First-principles data

| formula | system | theory | remark | ⁷³Ge A-tensor principal component with the smallest absolute value [MHz] | ⁷³Ge principal hyperfine coupling constant of intermediate magnitude [MHz] | principal component of A(⁷³Ge) with the largest absolute value [MHz] |
|---|---|---|---|---|---|---|
| α-Ge | copper substitutional (CuGe), at the measured lattice, charge 0, spin 1/2, about Cs symmetry, nucleus: Ge with 4 Ge at 2.44 to 2.45 Å, 3.96 Å from the atom with the most spin, mean of 2 alike | DFT-HSE06 | probably depends on the cell's size; sensitive to the k-mesh; the isotropic part lacks core polarization | -2.24 | -2.36 | -5.58 |